DFT results

- wurtzite ZnO containing 16.7 at.% manganese relative to total cations, zero stress, single Zn$_{40}$Mn$_{8}$O$_{48}$ SQS, lowest-energy unconstrained switching path found, 48 f.u. reversed: HSE06 on r²SCAN+rVV10 geometries (remark: not checked against measurements; a structure has almost no gap, so the k-mesh may be too coarse; an electronic state is unsure) barrier height for polarization switching 52.4 meV per formula unit
- Al,Ta-codoped polar orthorhombic HfO$_{2}$ (Pca2₁) with 6.25% Al and 6.25% Ta on the cation sites, (001)-oriented film at -2% biaxial strain, single Hf$_{28}$Al$_{2}$Ta$_{2}$O$_{64}$ special quasirandom structure, lowest unconstrained polarization-switching path found for 32 formula units: r²SCAN (remark: not checked against measurements; the path passes a structure below both polar states) barrier height for polarization switching 37.6 meV per formula unit
- La,Nb-codoped polar orthorhombic ZrO$_{2}$ (Pca2₁) with 6.25% La and 6.25% Nb on the cation sites, +2% biaxially strained (001) film, disorder represented by a single Zr$_{28}$La$_{2}$Nb$_{2}$O$_{64}$ SQS, concerted polarization flip via Pbcm as the oxygens pass between cations from one side of their plane to the other: PBEsol (remark: not checked against measurements) barrier height for polarization switching 138.0 meV per formula unit, E$_{reversed}$ − E$_{initial}$ (dopants fixed in place) 0.5 meV per formula unit, switched charge density along c divided by two (P$_{s}$) 72.0 μC/cm2
- polar orthorhombic (Pca21) Hf$_{0.5}$Zr$_{0.5}$O$_{2}$ with Ba on 3.12% of the cation sites and compensating vacancies on 1.56% of the O sites, -1% biaxially strained (001) film, disorder represented by a single Zr$_{16}$Hf$_{15}$BaO$_{63}$ SQS, concerted polarization flip via Pbcm as the oxygens pass between cations from one side of their plane to the other: HSE06 on r²SCAN+rVV10 geometries (remark: not checked against measurements) barrier height for polarization switching 163.2 meV per formula unit
- Ca and Si co-doped wurtzite GaN (8.33% and 8.33% of cation sites, respectively), (0001) epitaxial film, biaxial strain of 0%, alloy modelled by one Ga$_{40}$Ca$_{4}$Si$_{4}$N$_{48}$ SQS, spatially uniform P reversal passing through hexagonal BN-like layers: r²SCAN (remark: not checked against measurements) barrier height for polarization switching 542.0 meV per formula unit, E$_{reversed}$ − E$_{initial}$ (dopants fixed in place) 0.6 meV per formula unit, switched charge density along c divided by two (P$_{s}$) 131.8 μC/cm2
- Sr and Ge co-doped wurtzite GaN (8.33% and 8.33% of cation sites, respectively), zero stress, single Ga$_{40}$Sr$_{4}$Ge$_{4}$N$_{48}$ SQS, lowest-energy unconstrained switching path found, 48 f.u. reversed: r²SCAN (remark: not checked against measurements) barrier height for polarization switching 84.0 meV per formula unit
- polar orthorhombic (Pca21) ZrO2 with Ba on 6.25% of the cation sites and Ta on 12.5% of the cation sites, stress-free, one quasi-random Zr26Ta4Ba2O64 cell, uniform polarization reversal with the polar and spacer layers swapping roles: HSE06 on r²SCAN+rVV10 geometries (remark: not checked against measurements) barrier height for polarization switching 31.0 meV per formula unit
- Ti-substituted Pca2₁ ZrO$_{2}$, 12.5% of cation sites, biaxially strained (-2%) (111) film, single Zr$_{28}$Ti$_{4}$O$_{64}$ SQS, coherent polarization reversal through the tetragonal structure: PBEsol (remark: not checked against measurements; the tetragonal structure is distorted) barrier height for polarization switching 28.5 meV per formula unit, E$_{reversed}$ − E$_{initial}$ (dopants fixed in place) -2.3 meV per formula unit, switched charge density along c divided by two (P$_{s}$) 59.3 μC/cm2